Within harmonic transition-state theory on rev-vdW-DF2, the reaction RuCl3* → RuCl2* + Cl* on Al/Ru-terminated RuAl(110) (remark: this method missed its lab check on barriers) is found to have a log10(k$_f$/s⁻¹) at 200 °C of 11.4, a log10(k$_f$/s⁻¹) at 300 °C of 11.6, a log10(k$_f$/s⁻¹) at 400 °C of 11.8 and a log10 of the reverse reaction rate per site in s⁻¹ at unit coverages and 300 °C of 7.4.

A substitutional rhodium impurity at the germanium site ($\mathrm{Rh_{Ge}}$) in rutile GeO$_2$ (charge +1, spin 1, about D2h symmetry, nucleus: O with 3 Ge at 1.88 to 1.90 Å, 3.92 Å from the atom with the most spin, mean of 8 alike) was studied in r2SCAN on HSE06 geometries, where its ¹⁷O quadrupolar coupling constant C$_Q$ equals 7.77 MHz and its spin-up minus spin-down electron count in the atom's Voronoi cell equals 0.007 electrons.

The reaction NH2N(CH3)2(g) → NH2* + N(CH3)2* (dissociative adsorption; NH2 goes to the N atom and N(CH3)2 to the Al atom) at two top atoms that face each other across a trough (bare Al and bare N) on clean AlN(10$\bar{1}$0) surface (1.23 nm² cell) was studied in r2SCAN+rVV10, where its N–N separation in the transition state (bond formed in the reaction) equals 1.93 Å, its saddle-point distance R(N···Al) of the bond formed in the reaction equals 1.95 Å, its N-N distance at the transition state (a bond that the reaction breaks) equals 2.07 Å and its imaginary wavenumber of the transition state (lower limit) equals 330 1/cm.

a pair of neutral Lu and Re atoms in vacuum (lowest electronic state found, head-on collision, by centre-of-mass energy) was studied in scalar-relativistic Hartree-Fock (remark: not checked against measurements), where its distance of closest approach at 300 eV equals 0.974 Å, its distance of closest approach at 1000 eV equals 0.751 Å and its distance of closest approach at 3000 eV equals 0.573 Å.

Within LC-ωPBE-D3(BJ)/SMD//B3LYP-D4, water attack on the Si-O bond of SiF$_2$-O in the SiF$_2$O(SiH$_2$O) ring (cluster model for strained SiO$_2$), aided by H$_3$PO$_4$, in aqueous solution (3 further explicit waters, etchant at 1 mol/L, associative path) (remark: this method missed its lab check) is found to have a ΔG(separated reactants → reactant complex) at 25 °C of 28.3 kJ mol⁻¹, a ΔG(separated reactants → intermediate adduct) at 25 °C of -33.9 kJ mol⁻¹ and a ΔG$_{PC}$ relative to isolated reactants (T = 25 °C) of -106.9 kJ mol⁻¹.

Within ωB97X-D3(BJ), the gas-phase silylation Pt(CH3)3Cp + SiH4 → Pt(SiH3)(CH3)2Cp + CH4 is found to have a newly formed Pt–Si bond distance in product 1 of 2.28 Å, a MBO(Pt–Si) for the new bond in the first product of 0.97, a partial atomic charge (Hirshfeld) on Pt in product 1 of 0.40 e, a distance between the newly bonded H and C atoms in the second product of 1.10 Å and a Mayer's bond order for the new hydrogen-carbon bond in the second-listed product of 1.00.

Within rev-vdW-DF2, a bilayer of PtSSe (S-Pt-Se from the bottom) on ZrS2 midway between AbC AbC and AbC BcA stacking (sites lettered from the bottom, anions in capitals, strained to a common lattice) (remark: not checked against measurements; sensitive to the choice of valence shells) is found to have a total energy referenced to the AbC AbC stacking order of 38.26 meV per unit cell and an interlayer distance between facing atomic planes of 2.992 Å.

Within harmonic transition-state theory on optB88-vdW//rev-vdW-DF2, the reaction IrO(MeCp)* → Ir(MeCp)* + O* on Ir(111) (remark: the same calculation in rev-vdW-DF2 missed its lab check on barriers; an adsorbate's ring lies on the surface, and has nearly left its metal) is found to have a log10(k$_f$/s⁻¹) at 200 °C of 9.2, a log10(k$_f$/s⁻¹) at 300 °C of 10.1 and a log10(k$_f$/s⁻¹) at 400 °C of 10.7.

Within r2SCAN + Landauer transport, scandium at a coherent Σ3 (111)[1$\bar{1}$0] twin boundary in face-centered cubic copper (substituting for Cu, 3.01 solute atoms per nm²) (remark: this method missed its lab check on pure metals' clean boundaries; the solute hardly binds there; the solute's site lies off the boundary plane; may not be converged) is found to have a segregation-induced change in GB specific resistance of 0.254 fΩ m², an AR of 0.279 fΩ m², an average electron reflection coefficient of 23.7 % and a Landauer conductance per unit cross-sectional area of 0.8501 ×10¹⁵ S/m².

Within PBEsol on rescaled r2SCAN geometries, a free-standing 0.61 nm diameter [100] nanowire of RhSi in Pnma (12 atoms per repeat, as Rh6Si6) (remark: not checked against measurements) is found to have an energy per atom relative to the bulk crystal at 0 K of 1.276 eV atom⁻¹ and a surface excess energy based on nominal area at 0 K of 2.31 J/m^2.

Hg on Al's site in α-Al2O3 in R-3c (charge +1, spin 1, about C3 symmetry, nucleus: O with 3 Al at 1.84 to 1.97 Å and 1 Hg at 2.06 Å, 2.06 Å from the atom with the most spin, mean of 3 alike) was studied in HSE, where its ¹⁷O Fermi contact term equals -18.4 MHz, its ¹⁷O dipolar hyperfine coupling T (A∥ = a$_{iso}$ + 2T) equals -19.6 MHz, its ¹⁷O quadrupolar coupling constant C$_Q$ equals -5.83 MHz, its η equals 0.50, its spin-up minus spin-down electron count in the atom's Voronoi cell equals 0.215 electrons and its s-orbital spin population in the atom's PAW sphere equals 0.006 electrons.

Within HSE06 ΔSCF on HSE06+D3(BJ) geometries, an O atom (bonded to 4 Hf at 2.11 to 2.34 Å; 2.4 Å from the defect's centre; 4.7 Å into the amorphous HfO2 from the interface) at an O vacancy (charge +2; 5.2 Å into the amorphous HfO2 from the interface) in a stack of a-HfO$_2$ on monolayer WS$_2$ (remark: atoms' shifts narrowly missed their lab check; one small model of the interface; includes a wider rearrangement of the stack) is found to have an O 1s chemical shift from the average binding energy in the bulk-like region of the amorphous HfO$_2$ in the absence of the defect of 1.29 eV.

a threefold-coordinated Si with two C and one N neighbours and an unpaired dangling bond, near the nitrided SiO$_{2}$/4H-SiC(11$\bar{2}$0) interface (0.6 Å into the 4H-SiC from interface 1, total charge 0, reaction: Si• + H2O → Si-OH + H) was studied in HISS (remark: one path at one site in one model; the bonds that change differ from those named; the reactants have a lower arrangement; not checked against measurements), where its energy change of the reaction (products minus reactants) equals -0.21 eV.

the reaction ZrCpCl3* + SiCl3* → ZrCpCl2* + SiCl4* on Si-terminated ZrSi2(021) (axes c < a < b) was studied in optB88-vdW//rev-vdW-DF2 (remark: the same calculation in rev-vdW-DF2 missed its lab check; only an estimate, as no saddle converged; further bonds break past the saddle), where its activation energy E$_a$ (reference: reactants adsorbed separately) equals 0.73 eV.

SiH$_3$CH$_3$ adsorbed on Ni-precovered (15.6 nm⁻²) Si-terminated NiSi$_2$(111) (1.15 nm² cell) was studied in optB88-vdW//rev-vdW-DF2 (remark: the same calculation in rev-vdW-DF2 missed its lab check on clean surfaces; it binds differently on the clean surface), where its shift in adsorption energy vs. the clean surface (positive if weaker) equals -1.05 eV.

Within r2SCAN+rVV10, a wurtzite-phase Al$_{0.67}$Sc$_{0.33}$N(0001) layer between two tungsten (110) contacts held at the same potential (8 cation planes thick, ordered alloy with zigzag chains of the rarer cation, bcc W strained to fit the film, abrupt single-domain model, with 2/3 N added for each outermost cation at its top interface, polarized away from the top interface, at the interface that the polarization points toward) (remark: not checked against measurements; an electrode reconstructed) is found to have a number of contacts from film Sc to electrode W, normalized by interface area of 18.1 per nm², a shortest Sc(film)–W(electrode) distance of 2.80 Å and an average Sc–W contact length (Sc in the film, W in the electrode) of 3.53 Å.